PBEsol ΔSCF on r2SCAN+rVV10 geometries predicts that a surface Hf atom (bonded to 6 O; 2.1 Å below the surface's top heavy atom) of bare a-HfO2 surface (remark: its lab check passed, but had no case like this; one small patch, and a learned potential made the glass; its calibration, in a metal, may not carry over; less sure for a transition metal in a compound) has an E_B(Hf 4f7/2) (E_vac = 0, calibrated to one experimental line) of 21.79 eV.